DFT results

ωB97M-V/SMD//B3LYP-D4 run on second transition state for cleavage of the Ti–O bond in the TiO2 cluster model Ti(OH)3-OTi(OH)3 by H2PO4⁻ in water, 3 further explicit waters, etchant at 1 mol/L, a path on which the metal first binds the new group; at this point: Ti-O breaks finished: bond order (Wiberg) of the Ti–O linkage to the departing fragment = 0.08, IAO charge on the central Ti atom = 1.50 e, charge of the departing O atom in the intrinsic atomic orbital basis = -0.70 e
ωB97M-V/SMD//B3LYP-D4 run on intermediate species in Ti–O bond rupture via F⁻ attack on Ti(OH)3-OTi(OH)3 (a molecular model of TiO2) in aqueous medium, 1 further explicit water, etchant at 1 mol/L, a path on which the metal first binds the new group; at this point: with the bond whole and a new group other than water on the metal finished: bond order (Wiberg) of the Ti–O linkage to the departing fragment = 0.77, IAO charge on the central Ti atom = 1.46 e, charge of the departing O atom in the intrinsic atomic orbital basis = -0.80 e, Wiberg bond order of the new Ti–F bond = 0.67